Calculated properties

PBEsol on HSE06 geometries run on GaN, Fe–Ca complex (Fe_Ga–Ca_Ga), charge 0, spin 2, about Cs symmetry, nucleus: Ga with 4 N at 1.93 to 1.98 Å, 3.13 Å from the atom with the most spin, mean of 2 alike (remark: the isotropic part lacks core polarization) finished: Fermi contact term for ⁶⁹Ga = 10.5 MHz, axial hyperfine coupling constant b of ⁶⁹Ga (with A∥ = a + 2b) = 1.07 MHz